Computed values

We ran r²SCAN on the (001) K2NiF4-type Sr2VO4 surface (slab thickness = 18.8 Å) and found that its total magnetic moment per atom is 0.1 Bohr magnetons per atom.
We ran GGA-PBEsol on Si2GeO6 (space group C2) and found that its volume is 13 Å³ per atom.